* B2 FeSi, (110) surface, 5.8 Å film: DFT (LDA) work function 5.22 eV
* Co3Al [Fm-3m, #225], (110) surface, 4.0 Å film: DFT (r2SCAN) work function 4.76 eV
* PdFeOTe [P4/nmm, #129], (100) surface, 7.7 Å film: hybrid DFT (HSE06) (remark: doubtful) work function 4.78 eV
* FeRh4Si2 [R-3m, #166], (10-11) surface, 3.5 Å film: DFT (r2SCAN) work function 4.44 eV
* CaMgPd, (100) thin film, about 14 Å thick, with Cd for the outermost Mg: DFT (r2SCAN) work function 3.86 eV
* Ca4PtAu, (001) thin film, about 11 Å thick (on the ordered crystal's own axes), with Eu for the outermost Ca: DFT (PBEsol) work function 2.83 eV
* CrCo5Ga4 [P4/mmm, #123], (110) surface, 8.0 Å film: DFT (r2SCAN) (remark: doubtful) work function 4.61 eV
* YRhIn [P-62m, #189], (10-10) surface, 6.4 Å film: DFT (r2SCAN) work function 3.25 eV
* Ta2NbCo9 [R-3m, #166], (0001) surface, 6.2 Å film: DFT (r2SCAN) work function 4.92 eV
* TaAs [P63/mmc, #194], (10-10) surface, 11.6 Å film: r²SCAN+SOC work function 4.44 eV
* SrY4In5 [P4/mmm], (101) surface, 11.1 Å film: DFT (PBEsol) work function 3.38 eV
* TaPd [P4/nmm], (100) surface, 8.2 Å film: hybrid DFT (HSE06) work function 3.99 eV